Simulation summary

r2SCAN+rVV10 run on monoclinic Cs2Bi2SnS6 (C2/m, no. 12) finished: electron effective mass = 0.81 electron masses
r2SCAN+rVV10 run on Rb2Mg3GeAs4 (C222) finished: electron effective mass = 0.44 electron masses
DFT-r2SCAN run on triclinic HoWO4Br (P-1, no. 2) finished: electron effective mass = 1.70 electron masses
DFT-r2SCAN run on rhombohedral CdTi(SO4)3 (R3c, no. 161) finished: electron effective mass = 6.60 electron masses